{"formula": "CsSH", "sg": "I4/m", "case": "(1 0 1) slab, H-terminated, with CsS2H beneath", "xc": "r2SCAN+rVV10", "surface formation energy [J/m2]": 0.26}
{"formula": "Zr3S", "sg": "Cmcm", "case": "(0 1 0) slab, S-terminated, with 2 Zr beneath", "xc": "r²SCAN", "surface formation energy [J/m2]": 1.39}
{"formula": "SmCuSi", "sg": "P63/mmc", "case": "(0001) surface, ending in half a plane of Sm over CuSi", "xc": "r²SCAN", "surface formation energy [J/m2]": 1.61}
{"formula": "GdPd2Ge2", "sg": "I4/mmm", "case": "(0 0 1) slab, terminated by a half-occupied layer of Gd, with Ge beneath", "xc": "r²SCAN", "surface formation energy [J/m2]": 1.35}
{"formula": "BaRuO4", "sg": "P2_1/c", "case": "(0 1 0) slab, terminated by a half-occupied layer of O, with O, BaRuO, O, O, BaRuO, O, 2 O and O beneath", "xc": "r²SCAN", "surface formation energy [J/m2]": 0.33}
{"formula": "ZrRuSi", "sg": "P-62m", "case": "(10-10) surface, ending in Zr over Si", "xc": "r²SCAN", "surface formation energy [J/m2]": 2.64}
{"formula": "HgCd4Se5", "sg": "R3m", "case": "(11-20) slab, HgCd4Se5-terminated, with HgCd4Se5 beneath", "xc": "r2SCAN+rVV10", "surface formation energy [J/m2]": 0.44}
{"formula": "NaMo6Cl13", "sg": "P-1", "case": "(100) surface, ending in Na over Cl", "xc": "r2SCAN+U+rVV10", "surface formation energy [J/m2]": 0.15}
{"formula": "ScNiRu", "sg": "Imma", "case": "(011) surface, ending in half a plane of Ru over Sc", "xc": "r²SCAN", "surface formation energy [J/m2]": 2.44}
{"formula": "ScTa4B6", "sg": "Cmmm", "case": "(0 2 1) slab, terminated by a half-occupied layer of Sc, with Ta beneath", "xc": "r²SCAN", "surface formation energy [J/m2]": 4.36}
{"formula": "C12H24Br2FeN24O6", "sg": "P-1", "case": "(1 -1 0) slab, terminated by H (out of 3 H), with BrO, 2 H (out of 3 H) and H beneath", "xc": "r2SCAN+rVV10", "surface formation energy [J/m2]": 0.26}
{"formula": "SnP4O12", "sg": "Pbcn", "case": "(0 1 0) slab, SnP2O4-terminated, with 2 O beneath", "xc": "r²SCAN", "surface formation energy [J/m2]": 0.79}